Compound & Method & Remark & Free energy of adsorption with harmonic vibrational contributions at 200 °C and 10 Pa [eV] & Free energy of adsorption with harmonic vibrational contributions at 300 °C and 10 Pa [eV] & Free energy of adsorption with harmonic vibrational contributions at 400 °C and 10 Pa [eV] \\
\hline
N(CH$_{3}$)$_{3}$/θ-CuAl$_{2}$(001) (Al-terminated) & rev-vdW-DF2 & this method missed its lab check on binding energies & 0.31 & 0.56 & 0.80 \\